Computed values

Li2AuSb (F-43m), r2SCAN structure
functional: GGA-PBEsol
remark: the lattice has imaginary phonons at 295 K in one or more functionals
ρ₀λ product (constant mean free path approximation): 58.0 ×10⁻¹⁶ Ω m²

amorphous In-Ga-Zn-O (In:Ga:Zn = 1:3:2), O atom (bonded to 1 In, 1 Ga and 1 Zn at 1.84 to 2.16 Å), defect-free, quenched sample 2
functional: r2SCAN with semicore states
remark: such values missed their lab check; a learned potential made the glass
¹⁷O C_Q: 5.29 MHz

ruthenium aluminide (RuAl) (Pm-3m), Ar interstitial, under 1 bar of Ar, if no compound forms
functional: PBEsol on rescaled r2SCAN geometries
remark: not checked against measurements; the small cell strains the interstitial, raising its energy
log₁₀ c_eq (dissolved Ar atoms per host atom, T = 100 °C): -158.4
log₁₀ c_eq (dissolved Ar atoms per host atom, T = 400 °C): -90.6
log₁₀ c_eq (dissolved Ar atoms per host atom, T = 800 °C): -59.1

reduced-density amorphous InGaZnO4 (ρ = 5.53 g cm⁻³), Ga atom (neighbours O at 1.82, 1.83 and 1.85 Å; H at 1.63 Å; nearest metal Zn at 3.10 Å; 1.63 Å from the defect) at an O vacancy holding one H (charge +1; as H on metal; the missing O was bonded to 1 Ga and 2 Zn; nearest metals Zn at 2.1 Å, Ga at 2.2 Å, Zn at 2.5 Å, Zn at 3.3 Å and Ga at 3.8 Å)
functional: LAK ΔSCF on r2SCAN geometries
remark: not checked against measurements; a learned potential made the glass; includes a lasting rearrangement of the glass; without the cell's charged background, about 0.2 eV higher per unit of positive charge
Ga 2p chemical shift in binding energy, referenced to the average of all Ga sites in the defect-free film: -0.39 eV

a-SiO2 (4.1 OH/nm²), reaction O-H* + HfCp2Me2 → O-Hf(C5H5)Me2* + CpH (HfCp2Me2 = bis(cyclopentadienyl)dimethylhafnium), 1.45 nm² cell, gas at 10 Pa
functional: transition-state theory on r2SCAN+rVV10
remark: this method missed its lab check on sticking probabilities; one patch of a glass that a learned potential made; the saddle may be that of another motion; the slab has a lower form; with estimated vibrations
log10 of the net turnover frequency in s⁻¹ at 150 °C, neglecting competing reactions: -7.0
log10 of the net turnover frequency in s⁻¹ at 250 °C, neglecting competing reactions: -6.0
log10 of the net turnover frequency in s⁻¹ at 350 °C, neglecting competing reactions: -5.3
log10 of the net turnover frequency in s⁻¹ at 450 °C, neglecting competing reactions: -4.8

SiH2I2 adsorbed at the Ru/Si-terminated (110) face of CsCl-type RuSi
functional: optB88-vdW//rev-vdW-DF2
remark: the same calculation in rev-vdW-DF2 missed its lab check
E_ads (negative if bound): -1.72 eV
formation energy relative to HI(g), SiH4(g) and H2(g): -3.09 eV

Si(111)(2×2) + 10.4 H/nm², adsorbed on the bare adatom–rest-atom surface, removal of one surface atom as SiH4(g), 1.53 nm² cell
functional: rev-vdW-DF2//r2SCAN+rVV10
remark: not checked against measurements; a rebuilt layer, which a real surface needn't reach; an upper bound
ΔE_rem (minimum over sites found, any ligands supplied by the surface): 2.55 eV

β-Si3N4(0001), surface coverage 6.0 NH2 nm⁻² and 6.0 NH nm⁻², reaction N-H* + SiH2I2 → N-SiH2I* + HI (first ligand exchange), 1.50 nm² cell
functional: transition-state theory on r2SCAN+rVV10
remark: this method missed its lab check on barriers; the products lie above the transition state
log k (base 10, s⁻¹) referenced to the adsorbed state, T = 300 °C: 10.5
log k (base 10, s⁻¹) referenced to the adsorbed state, T = 400 °C: 10.8

removal of one bromine atom from an isolated RhBr(CO)3 molecule to leave Rh(CO)3
functional: PBE0-D3(BJ)//ωB97X-D3(BJ)
remark: not checked against measurements
dissociation energy at 0 K: 3.18 eV

2H-tungsten disulphide, Zr dopant on a W site
functional: r2SCAN+rVV10 with HSE06 band edges
remark: a further charge may be stable
highest stable defect charge state: 0.00 e
lowest charge state that is stable: -2 e

CH3CHCH3(ads) → CH3CCH3(ads) + H(ads) on the W(110) surface
functional: rev-vdW-DF2
remark: not checked against measurements
reaction energy with each species adsorbed separately: -0.47 eV

anatase titania, Fe dopant on a Ti site, charge -1, spin 5/2, about D2d symmetry, nucleus: Ti with 6 O at 1.90 to 2.00 Å, 3.03 Å from the atom with the most spin, mean of 4 alike
functional: PBEsol on HSE06 geometries
remark: hardly checked against measurements for such a metal
⁴⁷Ti isotropic hyperfine coupling constant: -0.44 MHz
A_dip(⁴⁷Ti) (A∥ = A_iso + 2A_dip): -0.18 MHz